Calculated properties

Calculations on an atomically thin sheet of GaTlSSe with SCAN (remark: doubtful) yield a valence band maximum below the vacuum level of 5.43 eV.
With DFT-PBEsol, we obtain for tetragonal hafnium dioxide (100) (t_film = 7.1 Å) a valence band maximum below the vacuum level of 5.77 eV.
With HSE06@PBE, we obtain for the (11-20) surface of PbMgSSe (R3m) (4.0 Å film) a valence band maximum below the vacuum level of 5.86 eV.
With DFT (r2SCAN), we obtain for rock-salt lithium chloride (110) (t_film = 7.2 Å) a valence band maximum below the vacuum level of 7.12 eV.
Calculations on monoclinic SiGe2N4 (010) (P21/m) (t_film = 7.6 Å) with PBE+D3 yield a valence band maximum below the vacuum level of 5.91 eV.
With r2SCAN+rVV10, we obtain for a sheet of Sn5ZnO6 (Pmm2) (2 layers) (remark: doubtful) a valence band maximum below the vacuum level of 4.26 eV.
With hybrid DFT (HSE06), we obtain for the (001) surface of galena (PbS) (Fm-3m) (11.8 Å film) a valence band maximum below the vacuum level of 4.74 eV. Measurements on PbS (Fm-3m) find an ionisation energy of 5 eV (photoemission threshold).
With RPBE, we obtain for monoclinic ordered Zr0.5Ti0.5O2 (001) (P21) (t_film = 5.1 Å) a valence band maximum below the vacuum level of 4.11 eV.
Calculations on the (110) surface of SnGeO4 (I41md) (4.7 Å film) with PBE+D3 yield a valence band maximum below the vacuum level of 8.27 eV.
With PBEsol+D3(BJ), we obtain for a sheet of In2SeS (P63mc) (1 layer) (remark: doubtful) a valence band maximum below the vacuum level of 6.31 eV.
With hybrid DFT (HSE06), we obtain for tetragonal germanium(IV) sulfide (110) (I-42d) (t_film = 9.8 Å) a valence band maximum below the vacuum level of 7.38 eV.
With HSE06@PBE, we obtain for the (0001) surface of trigonal stannic oxide (SnO2) (P3221) (t_film = 14.6 Å) a valence band maximum below the vacuum level of 8.72 eV. In experiments on SnO2 (P42/mnm), the ionisation energy is 7.9 eV.